Simulation summary

Within r²SCAN ΔSCF, Al on Zr's site next to Ga on Hf's site in HfZrO4 in Pc (polar orthorhombic phase, Hf and Zr in alternate (001) planes, charge -2, atom: Al with 6 O at 1.87 to 2.09 Å, part of the defect) (remark: such values missed their lab check, which had only other elements) is found to have an Al 2p XPS chemical shift vs. Al on the Hf site (q = -1) of -0.23 eV, an initial-state term of ΔEB(Al 2p) (reference: Al on the Hf site, defect charge -1) of -0.26 eV and a final-state screening term in ΔEB(Al 2p) relative to Al_Hf(q = -1) of 0.03 eV. Within PBEsol ΔSCF on r²SCAN geometries, Be on Al's site next to O on N's site in wurtzite AlN in P63mc (charge 0, atom: Al with 1 O at 1.84 Å and 3 N at 1.87 to 1.88 Å, 1.8 Å from the defect) (remark: such values missed their lab check, which had only other elements) is found to have an Al 2p BE shift vs. pristine crystal of 0.45 eV. Within r²SCAN ΔSCF, Al on Si's site next to Ti on Si's site in β-Si3N4 in P63/m (charge -1, atom: Al with 4 N at 1.82 to 1.83 Å, part of the defect) (remark: such values missed their lab check, which had only other elements) is found to have an Al 2p XPS chemical shift vs. Al on the Si site (q = -1) of 0.02 eV, an initial-state term of ΔEB(Al 2p) (reference: Al on the Si site, defect charge -1) of 0.07 eV and a final-state screening term in ΔEB(Al 2p) relative to Al_Si(q = -1) of -0.05 eV. Within r²SCAN ΔSCF on HSE06 geometries, an Al atom (bonded to 3 O at 1.70 to 1.78 Å and 1 F at 1.76 Å; bonded to the added F; 2.0 Å into the amorphous Al2O3 from the interface) at an O vacancy with added H and F (charge +2; 0.1 Å into the amorphous Al2O3 from the interface) in a stack of a-Al₂O₃ on a-InGaZnO₄ (remark: atoms' shifts narrowly missed their lab check; one small model of the interface; includes a wider rearrangement of the stack; the frozen core made Al's shifts 12% off in test molecules) is found to have a change in the same atom's Al 2p binding energy on introducing the defect of 0.80 eV. An Al atom (bonded to 1 F at 1.77 Å, 4 O at 1.94 to 2.29 Å and 1 As at 2.58 Å; bonded to the added F; 1.3 Å into the amorphous Al2O3 from the interface) at an As dangling bond (backed by one Al, one Ga and one In) with added F (charge -2; 0.1 Å into the In0.5Ga0.5As from the interface) in a stack of Al₂O₃ on arsenic-terminated (001) In₀.₅Ga₀.₅As was studied in r²SCAN ΔSCF on HSE06 geometries (remark: atoms' shifts narrowly missed their lab check; one small model of the interface; the alloy is an ordered stand-in; the passivant doesn't stay bonded at the defect; the defect has rebonded away from its first site; the frozen core made Al's shifts 12% off in test molecules), where its Al 2p CLS vs. mean BE inside defect-free a-Al₂O₃ equals -0.97 eV. An Al atom (bonded to 4 O at 1.80 to 1.98 Å and 1 Al at 2.71 Å; 1.5 Å from the defect's centre; 1.5 Å into the amorphous Al2O3 from the interface at the C face (000-1) of 4H-SiC) at an O vacancy (charge 0; 2.1 Å into the amorphous Al2O3 from the interface at the C face (000-1) of 4H-SiC) in a stack of Al₂O₃ on (0001) 4H-SiC was studied in HSE06 ΔSCF (remark: atoms' shifts narrowly missed their lab check; one small model of the interface; the frozen core made Al's shifts 12% off in test molecules), where its Al 2p CLS vs. mean BE inside defect-free a-Al₂O₃ equals -1.30 eV. Within HSE06 ΔSCF, an Al atom (bonded to 3 O at 1.77 to 1.79 Å and 1 N at 1.78 Å; bonded to the added N; 5.1 Å into the amorphous Al2O3 from the interface) at an O vacancy with added N (charge -1; 5.3 Å into the amorphous Al2O3 from the interface) in a stack of a-Al₂O₃ on a-InGaZn₄O₇ (remark: atoms' shifts narrowly missed their lab check; one small model of the interface; the frozen core made Al's shifts 12% off in test molecules) is found to have a change in the same atom's Al 2p binding energy on introducing the defect of -1.32 eV. An Al atom (bonded to 3 O at 1.73 to 1.88 Å and 1 Al at 2.81 Å; 1.5 Å from the defect's centre; 3.4 Å into the amorphous Al2O3 from the interface) at an O vacancy (charge 0; 4.3 Å into the amorphous Al2O3 from the interface) in a stack of (001)Si/Al₂O₃ structure was studied in HSE06 ΔSCF (remark: atoms' shifts narrowly missed their lab check; one small model of the interface; the frozen core made Al's shifts 12% off in test molecules), where its Al 2p CLS vs. mean BE inside defect-free a-Al₂O₃ equals -1.42 eV. Al on Si's site next to interstitial F in 4H-SiC in P63mc (4H polytype, charge 0, on the Si site with 4 C at 1.88 to 1.89 Å, atom: Al with 1 F at 1.72 Å, 3 C at 1.92 to 1.95 Å and 3 Si at 2.62 to 2.64 Å, part of the defect) was studied in r²SCAN ΔSCF (remark: such values missed their lab check, which had only other elements), where its Al 2p XPS chemical shift vs. Al on the Si site (q = -1) equals 1.24 eV, its initial-state term of ΔEB(Al 2p) (reference: Al on the Si site, defect charge -1) equals 1.14 eV and its final-state screening term in ΔEB(Al 2p) relative to Al_Si(q = -1) equals 0.10 eV. An Al atom (bonded to 1 H at 1.73 Å and 4 N at 1.93 to 1.97 Å; bonded to the added H; 4.0 Å into the Al0.25Ga0.75N from the interface at the N face (000-1) of Al0.25Ga0.75N) at interstitial H (charge -1; 4.5 Å into the Al0.25Ga0.75N from the interface at the N face (000-1) of Al0.25Ga0.75N) in a stack of Al₀.₂₅Ga₀.₇₅N with SiO₂ films on its polar faces was studied in HSE06 ΔSCF (remark: atoms' shifts narrowly missed their lab check; one small model of the interface; the frozen core made Al's shifts 12% off in test molecules), where its ΔBE(Al 2p) vs. the interior average of defect-free Al₀.₂₅Ga₀.₇₅N equals -0.69 eV. Within HSE06 ΔSCF, an Al atom (bonded to 4 O at 1.73 to 1.82 Å; 4.1 Å from the defect's centre; 4.6 Å into the amorphous Al2O3 from the interface at the Ga face (0001) of GaN) at interstitial H (charge -1; 3.3 Å into the amorphous Al2O3 from the interface at the Ga face (0001) of GaN) in a stack of Al₂O₃ on (0001)-oriented GaN (remark: atoms' shifts narrowly missed their lab check; one small model of the interface; the glass has partly ordered; includes a wider rearrangement of the stack; the frozen core made Al's shifts 12% off in test molecules) is found to have an Al 2p CLS vs. mean BE inside defect-free a-Al₂O₃ of -0.19 eV. Within HSE06 ΔSCF, an Al atom (bonded to 4 O at 1.77 to 2.01 Å and 1 N at 2.01 Å; bonded to the added N; 0.1 Å into the amorphous InGa3Zn2O8 from the interface) at N on O's site with added H (charge 0; 1.0 Å into the amorphous InGa3Zn2O8 from the interface) in a stack of a-Al₂O₃ on a-InGa₃Zn₂O₈ (remark: atoms' shifts narrowly missed their lab check; one small model of the interface; the frozen core made Al's shifts 12% off in test molecules) is found to have a change in the same atom's Al 2p binding energy on introducing the defect of -0.10 eV.